Computed values

- gas-phase protolysis Ru(CH2CHCH2)2(cod) + CH3OH → Ru(CH2CHCH2)(CH3O)(cod) + CH3CHCH2, cod: 1,5-cyclooctadiene: ωB97X-D3(BJ) r_Ru–O (new bond in product 1) 2.05 angstrom, Mayer bond order of the new Ru-O bond in the first product 0.66, first product's Hirshfeld charge on ruthenium 0.43 e, length of the new hydrogen–carbon bond in the second reaction product 1.10 angstrom, Mayer bond order (MBO) of the newly formed H–C bond in the second product 0.96
- the transition state of the gas-phase ligand exchange Ru(acac)2(CO)2 + AlCl3 → Ru(acac)Cl(CO)2 + Al(acac)Cl2, singlet path, step 2 of 2; acac: acetylacetonate: ωB97X-D3(BJ) Ru-O bond length (bond that breaks during the reaction) 2.12 angstrom, Ru–O Mayer BO (bond cleaved in the reaction) 0.29, Al-Cl bond length (bond that breaks during the reaction) 2.31 angstrom, Al–Cl Mayer BO (bond cleaved in the reaction) 0.67, r(Ru–Cl) for the bond made in the reaction 2.41 angstrom, Ru-Cl Mayer bond order (bond formed by the reaction) 0.59